Calculated properties

crystal  system  theory  remark  lattice constant along the metal-oxygen chain axis [Å]  lattice constant along the halogen-bridged axis [Å]  thickness between its outer atomic planes [Å]  metal dimerization (long minus short metal-metal distance across the halogen bridges) [Å]  in-plane 2D polarization [pC/m]  effective charge of a metal atom over its polar displacement [e]
ML NbOI2 (NbOI2 structure)  at +2% strain along the halogen-bridged axis with the other axis held, relaxed from a polar start  DFT (r2SCAN)  not checked against measurements  3.916  7.701  4.55  1.307  131  9.3